Simulation summary

Formula	Symmetry	Method	Modulus of rigidity [GPa]	Young's modulus [GPa]
Ni$_{12}$Sc$_2$P$_7$	P$\bar{6}$	r2SCAN meta-GGA	74	198
skutterudite iridium triantimonide	-	r2SCAN+rVV10	70	173